a Si dangling bond (backed by three N) with P in place of the Si near the interface of Si3N4 on the polar faces of Al0.25Ga0.75N, 1.0 Å into the amorphous Si3N4 from interface 2, the N face, (000-1), of Al0.25Ga0.75N against Si3N4 / r²SCAN (remark: one site in one model; a metastable level in HSE06; the same calculation in HSE06 missed its lab check) / E(+1/0) − E_V, with E_V of Al0.25Ga0.75N: 1.09 eV
near-interface interstitial O atom in the Al2O3-on-Al0.25Ga0.75N(0001) stack, 5.9 Å into the Al0.25Ga0.75N from interface 1, the Ga face, (0001), of Al0.25Ga0.75N against Al2O3, bonded to 1 Al + 3 Ga at charge +2, bonded to 1 Al + 2 Ga at charge -2 / TASK (remark: one site in one model; a metastable level in HSE06; its depth differs with its charge; the same calculation in HSE06 missed its lab check) / E(-1/-2) − E_V, with E_V of Al0.25Ga0.75N: 1.96 eV